- BaCa3Sr4Cd8 (space group R3m): SOGGA11 (remark: doubtful: it includes the strain energy of another functional's geometry) energy relative to the composition-weighted average of BaSrCd2 and CaSrCd2 in their R3m forms 2.442 meV per atom
- ordered Ba0.25Ca0.25Sr0.5Cd (space group Pm, monoclinic): r2SCAN+SOC (remark: doubtful: it includes the strain energy of another functional's geometry) energy relative to the composition-weighted average of BaSrCd2 and CaSrCd2 in their R3m forms 2.928 meV per atom